r²SCAN on HSE06 geometries predicts that the B<sub>Ga</sub>–Mn<sub>Ga</sub> pair in wurtzite GaN (P6<sub>3</sub>mc) (charge state +1, total spin 3/2, approximate point group C1) has a spin population summed over all B atoms of 0.02 electrons, a spin population summed over all Ga atoms of 0.10 electrons, a spin population summed over all Mn atoms of 2.93 electrons and a spin population summed over all N atoms of -0.05 electrons. DD-PBE0 on HSE06 geometries predicts that the B<sub>Si</sub>–N<sub>O</sub> pair in hafnon (HfSiO<sub>4</sub>) (charge state +3, total spin 1/2, approximate point group C1) has a spin population summed over all B atoms of 0.00 electrons, a spin population summed over all Hf atoms of 0.03 electrons, a spin population summed over all N atoms of 0.71 electrons, a spin population summed over all O atoms of 0.26 electrons and a spin population summed over all Si atoms of 0.00 electrons. DD-PBE0 on HSE06 geometries predicts that the B<sub>C</sub>–O<sub>C</sub> pair in C (Fd-3m) (q = 0, S = 1/2, approximate Cs symmetry) has a spin population summed over all B atoms of 0.00 electrons, a spin population summed over all C atoms of 0.90 electrons and a spin population summed over all O atoms of 0.09 electrons. HSE06 gives the point defect Co<sub>B</sub> in c-BN (0 charge state, spin-1, near-Cs symmetry) a spin population summed over all B atoms of 0.07 electrons, a spin population summed over all Co atoms of 1.64 electrons and a spin population summed over all N atoms of 0.30 electrons.